| compound | space group | method | N(E) within ~0.4 eV of E_F [states/eV per atom] |
|---|---|---|---|
| Sc4Rh2CoPd | C2/m | r²SCAN | 0.550 |